* inward diffusion of Cl at the Sc-terminated ScSi(010) surface, axes c < a < b, 1.7 Cl atoms/nm², from its most stable site on the surface to that 2.15 to 4.3 Å deep: RPBE + harmonic transition-state theory on rescaled rev-vdW-DF2 geometries and vibrations (remark: not checked against measurements; the saddle leads to a state with a displaced host atom) log10 of the rate constant in s⁻¹ (200 °C) -50.1, log10 of the rate constant in s⁻¹ (300 °C) -39.2, log10 of the rate constant in s⁻¹ (400 °C) -31.6
* normal-density SiO2 continuous random network generated by bond switching, reaction Si-O + HBr → Si-Br + H-O of one molecule with one Si-O bond, for one 1.64 Å Si–O bond chosen for its low-energy transition state, attacked Si coordinated by 4 O, leaving O by 2 Si, Si–O–Si angle 113°: transition-state theory on r2SCAN+rVV10 (remark: not checked against measurements; the glass is a bond-switching model; may be several orders of magnitude too high; the highest of 2 saddles; rough, as the saddle's unstable mode wasn't resolved; no tunnelling or back reaction) log10 of the rate constant in s⁻¹ (once the molecule is beside the bond, 25 °C) -4.2, log10 of the rate per bond in s⁻¹ (in equilibrium with the gas at 1 bar, 25 °C) -8.0
* vitreous HfSiO4, reaction Si-O + HCl → Si-Cl + H-O of one molecule with one Si-O bond, local environment of one typical 1.65 Å bond: 4 O around the attacked Si, 1 Si and 2 Hf around the leaving O, whose remaining bonds make 125° and 137° with that bond: transition-state theory on r2SCAN+rVV10 (remark: not checked against measurements; a learned potential made the glass; may be several orders of magnitude too high; the search is unsure in glasses with a metal; the highest of 2 saddles; rough, as the saddle's unstable mode wasn't resolved; leaves out any barrier to the bond's final parting; no tunnelling or back reaction) log10 of the rate constant in s⁻¹ (once the molecule is beside the bond, 25 °C) -17.3, log10 of the rate per bond in s⁻¹ (in equilibrium with the gas at 1 bar, 25 °C) -42.7
* amorphous Na2Si2O5, reaction Si-O + HF → Si-F + H-O of one molecule with one Si-O bond, at one 1.64 Å bond picked as typical, with the attacked Si bonded to 4 O, and the leaving O to 2 Si at an angle of 130° to the bond: transition-state theory on r2SCAN+rVV10 (remark: not checked against measurements; a learned potential made the glass; other bonds change too; the search is unsure in glasses with a metal; the highest of 2 saddles; includes the molecule's move from another atom, where it may react more easily; no tunnelling or back reaction) log10 of the rate constant in s⁻¹ (once the molecule is beside the bond, 400 °C) -0.9, log10 of the rate constant in s⁻¹ (once the molecule is beside the bond, 900 °C) 5.1
* amorphous Si4O5N2, reaction Si-N + HCl → Si-Cl + H-N of one molecule with one Si-N bond, at one 1.75 Å bond picked for a low transition state, with the attacked Si bonded to 2 O and 2 N, and the leaving N to 3 Si at angles of 115° and 129° to the bond: transition-state theory on r2SCAN+rVV10 (remark: not checked against measurements; a learned potential made the glass; may be several orders of magnitude too high; rough, as the saddle's unstable mode wasn't resolved; the attacked bond doesn't fully break; no tunnelling or back reaction) log10 of the rate constant in s⁻¹ (once the molecule is beside the bond, 25 °C) 3.1, log10 of the rate per bond in s⁻¹ (in equilibrium with the gas at 1 bar, 25 °C) 3.0
* inward hopping of Cl at the Ru (0001) facet, Cl coverage 1.7 nm⁻², inward, lowest-energy surface site → lowest-energy site at 2.15–4.3 Å depth: RPBE + harmonic transition-state theory on rescaled rev-vdW-DF2 geometries and vibrations (remark: not checked against measurements; rough, as the saddle is mainly a motion of other atoms; the saddle leads to a state with a displaced host atom) log10 of the rate constant in s⁻¹ (200 °C) -83.4, log10 of the rate constant in s⁻¹ (300 °C) -66.8, log10 of the rate constant in s⁻¹ (400 °C) -55.1
* vitreous LaAlO3, reaction Al-O + H2 → Al-H + H-O of one molecule with one Al-O bond, local environment of one typical 1.81 Å bond: 5 O around the attacked Al, 2 Al and 1 La around the leaving O, whose remaining bonds make 114° and 125° with that bond: transition-state theory on r2SCAN+rVV10 (remark: not checked against measurements; a learned potential made the glass; other bonds change too; may be several orders of magnitude too high; the search is unsure in glasses with a metal; includes the molecule's move from another atom, where it may react more easily; the attacked bond doesn't fully break; no tunnelling or back reaction) log10 of the rate constant in s⁻¹ (once the molecule is beside the bond, 25 °C) -12.4
* inward diffusion of Cl at the Al-terminated Al3Ti(110) surface, 1.4 Cl atoms/nm², from its most stable site on the surface to that 2.15 to 5 Å deep: RPBE + harmonic transition-state theory on rescaled rev-vdW-DF2 geometries and vibrations (remark: not checked against measurements; the saddle leads to a state with a displaced host atom) log10 of the rate constant in s⁻¹ (200 °C) -50.1, log10 of the rate constant in s⁻¹ (300 °C) -39.4, log10 of the rate constant in s⁻¹ (400 °C) -31.8
* inward diffusion of O at the TiN(100) surface, O coverage 1.4 atoms/nm², from the most stable surface site to the most stable subsurface site up to 2.15 Å deep: RPBE + harmonic transition-state theory on rescaled rev-vdW-DF2 geometries and vibrations (remark: not checked against measurements) log10 of the rate constant in s⁻¹ (200 °C) -23.5, log10 of the rate constant in s⁻¹ (300 °C) -17.1, log10 of the rate constant in s⁻¹ (400 °C) -12.7
* C diffusion into the Al/Ru-terminated RuAl(110) surface, 1.3 C/nm², most stable site at depth ≤ 2.15 Å → most stable site at 2.15–4.3 Å depth: BEEF-vdW + harmonic transition-state theory on rescaled rev-vdW-DF2 geometries and vibrations (remark: not checked against measurements) log10 of the rate constant in s⁻¹ (200 °C) -3.0, log10 of the rate constant in s⁻¹ (300 °C) -0.2, log10 of the rate constant in s⁻¹ (400 °C) 1.8
* C diffusion into the Ni/Si-terminated NiSi(010) surface, axes b < a < c, 1.7 C atoms/nm², from its most stable site on the surface to that up to 2.15 Å deep: rev-vdW-DF2 + harmonic transition-state theory (remark: not checked against measurements; the saddle leads to a state with a displaced host atom) log10 of the rate constant in s⁻¹ (200 °C) -0.9, log10 of the rate constant in s⁻¹ (300 °C) 1.5, log10 of the rate constant in s⁻¹ (400 °C) 3.3
* outward diffusion of O at the Si-terminated ZrSi2(021) surface, axes c < a < b, 1.6 O atoms/nm², from its most stable site up to 2.58 Å deep to that on the surface: BEEF-vdW + harmonic transition-state theory on rescaled rev-vdW-DF2 geometries and vibrations (remark: not checked against measurements; a lower route may have been missed) log10 of the rate constant in s⁻¹ (200 °C) 3.6, log10 of the rate constant in s⁻¹ (300 °C) 5.3, log10 of the rate constant in s⁻¹ (400 °C) 6.4
* inward hopping of Si at the Nb (110) facet, Si coverage 1.6 nm⁻², inward, lowest-energy surface site → lowest-energy site at 2.15–4.3 Å depth: BEEF-vdW + harmonic transition-state theory on rescaled rev-vdW-DF2 geometries and vibrations (remark: not checked against measurements; a lower route may have been missed; the saddle leads to a state with a displaced host atom) log10 of the rate constant in s⁻¹ (200 °C) -24.3, log10 of the rate constant in s⁻¹ (300 °C) -17.9, log10 of the rate constant in s⁻¹ (400 °C) -13.4
* the gas-phase reaction CH2CHNCCH2 → CH2CNH + C2H2: transition-state theory on r2SCAN-D4//PBE0-D3(BJ) with Lindemann falloff (remark: the same calculation in ωB97M-V missed its lab check on main-group rates) log10 of the rate constant in s⁻¹ (300 °C, in 100 Pa of N2) -16.2
* vitreous GeSe, reaction Ge-Se + H2 → Ge-H + H-Se of one molecule with one Ge-Se bond, one typical site, bond length 2.4 Å, attacked Ge bound to 2 Se and 2 Ge, leaving Se bound to 2 Ge with a bond angle of 96°: transition-state theory on r2SCAN+rVV10 (remark: not checked against measurements; a learned potential made the glass; may be several orders of magnitude too high; no tunnelling or back reaction) log10 of the rate constant in s⁻¹ (once the molecule is beside the bond, 25 °C) -21.6, log10 of the rate per bond in s⁻¹ (in equilibrium with the gas at 1 bar, 25 °C) -28.4
* outward diffusion of N at the Si-terminated C49-TiSi2(021) surface, axes a < c < b, the most weakly bound atom of an adsorbed layer of 4.9 N atoms/nm² (4 per cell), with the others left on the surface, from its most stable site 2.37 to 4.73 Å deep to that up to 2.37 Å deep: BEEF-vdW + harmonic transition-state theory on rescaled rev-vdW-DF2 geometries and vibrations (remark: not checked against measurements; the real surface would probably be partly covered by its own adatoms; a lower minimum on the inner side makes the barrier from there higher) log10 of the rate constant in s⁻¹ (200 °C) -1.0, log10 of the rate constant in s⁻¹ (300 °C) 1.5, log10 of the rate constant in s⁻¹ (400 °C) 3.2
* F diffusion into the Si/Ti-terminated Ti5Si3(0001) surface, most weakly bound F adatom at a coverage of 10.4 atoms/nm² (5 per cell), the rest remaining adsorbed, from its most stable surface site to its most stable subsurface site within 2.15 Å of the surface: RPBE + harmonic transition-state theory on rescaled rev-vdW-DF2 geometries and vibrations (remark: not checked against measurements; metastable, as a structure with one of the layer's atoms under the surface lies lower) log10 of the rate constant in s⁻¹ (200 °C) 3.0, log10 of the rate constant in s⁻¹ (300 °C) 4.7, log10 of the rate constant in s⁻¹ (400 °C) 5.9
* vitreous GeS2, reaction S-S + HCl → S-Cl + H-S of one molecule with one S-S bond, at one typical 2.06 Å bond, attacked S bonded to 1 S and 1 Ge, leaving S bonded to 1 S and 1 Ge at 95° to the bond: transition-state theory on r2SCAN+rVV10 (remark: not checked against measurements; a learned potential made the glass; other bonds change too; may be several orders of magnitude too high; the highest of 2 saddles; no tunnelling or back reaction) log10 of the rate constant in s⁻¹ (once the molecule is beside the bond, 25 °C) -11.7, log10 of the rate per bond in s⁻¹ (in equilibrium with the gas at 1 bar, 25 °C) -16.8
* inward hopping of N at the Mo (100) facet, most weakly bound N adatom at a coverage of 5.0 atoms/nm² (4 per cell), the rest remaining adsorbed, from its most stable surface site to its most stable subsurface site within 2.15 Å of the surface: BEEF-vdW + harmonic transition-state theory on rescaled rev-vdW-DF2 geometries and vibrations (remark: not checked against measurements) log10 of the rate constant in s⁻¹ (200 °C) -13.4, log10 of the rate constant in s⁻¹ (300 °C) -8.9, log10 of the rate constant in s⁻¹ (400 °C) -5.7
* outward diffusion of N at the Al-terminated θ-CuAl2(001) surface, the most weakly bound atom of an adsorbed layer of 5.5 N atoms/nm² (4 per cell), with the others left on the surface, from its most stable site 2.15 to 5 Å deep to that up to 2.15 Å deep: BEEF-vdW + harmonic transition-state theory on rescaled rev-vdW-DF2 geometries and vibrations (remark: not checked against measurements) log10 of the rate constant in s⁻¹ (200 °C) 1.9, log10 of the rate constant in s⁻¹ (300 °C) 3.9, log10 of the rate constant in s⁻¹ (400 °C) 5.3
* vitreous MgSiO3, reaction Mg-O + H2 → Mg-H + H-O of one molecule with one Mg-O bond, one typical reaction site, bond length 1.99 Å, first shell of the attacked Mg: 5 O, of the leaving O: 1 Si and 2 Mg at 121° and 145° to the bond: transition-state theory on r2SCAN+rVV10 (remark: not checked against measurements; a learned potential made the glass; other bonds change too; may be several orders of magnitude too high; the search is unsure in glasses with a metal; the attacked bond doesn't fully break; a higher saddle may lie on the way; no tunnelling or back reaction) log10 of the rate constant in s⁻¹ (once the molecule is beside the bond, 25 °C) -17.8, log10 of the rate per bond in s⁻¹ (in equilibrium with the gas at 1 bar, 25 °C) -29.0
* inward diffusion of N at the Cu(100) surface, the most weakly bound atom of an adsorbed layer of 5.1 N atoms/nm² (3 per cell), with the others left on the surface, from its most stable site on the surface to that up to 2.15 Å deep: rev-vdW-DF2 + harmonic transition-state theory (remark: not checked against measurements; metastable, as a structure with two adatoms bonded lies lower) log10 of the rate constant in s⁻¹ (200 °C) -1.6, log10 of the rate constant in s⁻¹ (300 °C) 1.0, log10 of the rate constant in s⁻¹ (400 °C) 2.7
* SiBCN (amorphous, 8 at% H, model formula Si28B24N54C8H10), reaction B-C + CH3OH → B-OCH3 + H-C of one molecule with one B-C bond, scission of one typical 1.6 Å bond, first shell of attacked B: 2 N + 1 C, of departing C: 4 B, B–C–B angles involving this bond 108°, 118° and 119°: transition-state theory on r2SCAN+rVV10 (remark: not checked against measurements; the glass is a bond-switching model; this glass's gap and easiest reactions may be those of defects; no tunnelling or back reaction) log10 of the rate constant in s⁻¹ (once the molecule is beside the bond, 400 °C) -5.8, log10 of the rate per bond in s⁻¹ (in equilibrium with the gas at 1 bar, 400 °C) -7.2, log10 of the rate constant in s⁻¹ (once the molecule is beside the bond, 900 °C) 0.9, log10 of the rate per bond in s⁻¹ (in equilibrium with the gas at 1 bar, 900 °C) -2.8
* inward diffusion of N at the ferromagnetic Co(0001) surface, the most weakly bound atom of an adsorbed layer of 4.2 N atoms/nm² (2 per cell), with the others left on the surface, from its most stable site up to 2.15 Å deep to that 2.15 to 4.3 Å deep: rev-vdW-DF2 + harmonic transition-state theory (remark: not checked against measurements) log10 of the rate constant in s⁻¹ (200 °C) -2.6, log10 of the rate constant in s⁻¹ (300 °C) 0.1, log10 of the rate constant in s⁻¹ (400 °C) 2.0